DFT results

Crystal	Space group	System	Theory	Remark	Highest phonon wavenumber at q = 0 (without LO–TO splitting) [cm^-1]
IrGe2	Pnnm	-	r²SCAN	without LO-TO splitting	269
Zn2Pb2AsP2Sb	C2	-	r²SCAN	without LO-TO splitting	305
AuPbAsO4	P-1	-	r²SCAN	without LO-TO splitting	835
Pb2MgSnSe4	P2/m	uniaxial strain ε = +2.25% along [010]	r²SCAN	without LO-TO splitting	176
TaMnIr2	I-4m2	-	PBEsol	not the ground state; without LO-TO splitting	236
silicon tetrabromide	I-42m	-	LDA	without LO-TO splitting	468
Ga4P2AsSb	P3m1	-	PET-OMat-S (machine-learned potential)	without LO-TO splitting	342
Ba2CuAgCd2S5	Cm	+2.25% biaxial strain in the (001) plane, other dimensions held	MACE-MPA-0+D3(BJ) (machine-learned potential)	without LO-TO splitting	279